First-principles data

At the ωB97M-V//ωB97X-D3(BJ) level, the gas-phase ligand exchange Cu(hfac)(cod) + AlH3 → CuH(cod) + AlH2(hfac) (cod: 1,5-cyclooctadiene, hfac: hexafluoroacetylacetonate) (remark: not checked against measurements) shows a H(TS) − ΣH(isolated starting reactants) at 298 K for step 2 of 2 on the singlet path of -125.0 kJ mol⁻¹.

At the ωB97M-V//ωB97X-D3(BJ) level, the gas-phase exchange Pt(CH3)2(cod) + Al(CH3)2Cl = Pt(CH3)(cod)Cl + Al(CH3)3 (cod: 1,5-cyclooctadiene) (remark: not checked against measurements; the saddle lies below the separated products; part of the path wasn't followed, so the barrier may be higher) shows a singlet TS enthalpy at 298 K with respect to the isolated reactants of -2.8 kJ mol⁻¹.

According to PW6B95-D3(BJ)//ωB97X-D3(BJ), the gas-phase oxidative addition Pt(acac)2 + CH4 → PtH(acac)2(CH3) (acac: acetylacetonate) (remark: the same calculation in ωB97M-V missed its lab check on activation energies; a run didn't converge) has a H(TS) − ΣH(isolated starting reactants) at 298 K for step 1 of 2 on the singlet path of 162.2 kJ mol⁻¹.

At the ωB97M-V//ωB97X-D3(BJ) level, the gas-phase protolysis Pt(MeCp)(CH3)2Cl + HCl → Pt(MeCp)(CH3)Cl2 + CH4 (remark: this method missed its lab check on activation energies) shows a H(TS) − ΣH(isolated starting reactants) at 298 K for step 2 of 2 on the singlet path of 126.2 kJ mol⁻¹.

According to ωB97M-V//ωB97X-D3(BJ), gas-phase ligand exchange between MoO2I2 and BCl3 to form MoO2ClI and BCl2I (remark: not checked against measurements; a lower saddle may exist) has a H(TS) − ΣH(isolated starting reactants) at 298 K for step 1 of 2 on the singlet path of 38.5 kJ mol⁻¹.

At the PW6B95-D3(BJ)//ωB97X-D3(BJ) level, the gas-phase ligand exchange between Mo(N(CH3)2)4 and AlH3 yielding MoH(N(CH3)2)3 and AlH2(N(CH3)2) (remark: not checked against measurements) shows a H(TS) − ΣH(isolated starting reactants) at 298 K for step 2 of 2 on the singlet path of -118.5 kJ mol⁻¹.

According to PW6B95-D3(BJ)//ωB97X-D3(BJ), the gas-phase ligand exchange WHF5 + AlH3 → WH2F4 + AlH2F (remark: not checked against measurements; one step's saddle wasn't found in DFT) has a H(TS) − ΣH(isolated starting reactants) at 298 K for step 2 of 2 on the singlet path of -159.5 kJ mol⁻¹.

At the PW6B95-D3(BJ)//ωB97X-D3(BJ) (ωB97X-V for some structures) level, gas-phase ligand exchange between RuCl2(CO)3 and Al(CH3)3 to form Ru(CH3)Cl(CO)3 and Al(CH3)2Cl (remark: not checked against measurements) shows a H(TS) − ΣH(isolated starting reactants) at 298 K for step 2 of 2 on the singlet path of -90.2 kJ mol⁻¹.

According to ωB97M-V//ωB97X-D3(BJ), gas-phase ligand exchange between TaH(CH3)2Cl2 and AlH3 to form TaH2(CH3)Cl2 and AlH2(CH3) (remark: not checked against measurements) has a H(TS) − ΣH(isolated starting reactants) at 298 K for step 2 of 2 on the singlet path of -40.1 kJ mol⁻¹.

According to ωB97M-V//ωB97X-D3(BJ), the silylation channel of the gas-phase PtCl2(CO)2 + SiHCl3 reaction leading to Pt(SiCl3)Cl(CO)2 + HCl (remark: not checked against measurements; a lower saddle may exist) has a H(TS) − ΣH(isolated starting reactants) at 298 K for step 2 of 2 on the singlet path of 97.9 kJ mol⁻¹.

According to PW6B95-D3(BJ)//ωB97X-D3(BJ), gas-phase ligand exchange between NbBr5 and BCl3 to form NbBr4Cl and BBrCl2 (remark: not checked against measurements) has a H(TS) − ΣH(isolated starting reactants) at 298 K for step 2 of 2 on the singlet path of 10.9 kJ mol⁻¹.

According to PW6B95-D3(BJ)//ωB97X-D3(BJ), gas-phase ligand exchange between HfF4 and BBr3 to form HfBrF3 and BBr2F (remark: not checked against measurements; part of the path wasn't followed, so the barrier may be higher) has a singlet TS enthalpy at 298 K with respect to the isolated reactants of -8.8 kJ mol⁻¹.

At the CCSD(T)//ωB97X-D3(BJ) level, vapor-phase SiHCl insertion into a bond of HfF4 producing Hf(SiHClF)F3 (remark: the same calculation in ωB97M-V missed its lab check on activation energies; its basis overbinds saddles with such heavy atoms, so the barrier is probably too low) shows a H(TS) − ΣH(isolated starting reactants) at 298 K for step 2 of 2 on the singlet path of -74.6 kJ mol⁻¹.

At the PBE0-D3(BJ)//ωB97X-D3(BJ) level, gas-phase ligand exchange between WO2Cl2 and BBr3 to form WO2BrCl and BBr2Cl (remark: not checked against measurements) shows a H(TS) − ΣH(isolated starting reactants) at 298 K for step 2 of 2 on the singlet path of 16.9 kJ mol⁻¹.

According to PW6B95-D3(BJ)//ωB97X-D3(BJ), the gas-phase ligand exchange Ir(EtCp)(CO)2 + AlCl3 → IrCl(CO)2 + Al(EtCp)Cl2 (remark: not checked against measurements) has a H(TS) − ΣH(isolated starting reactants) at 298 K for step 1 of 2 on the singlet path of 27.0 kJ mol⁻¹.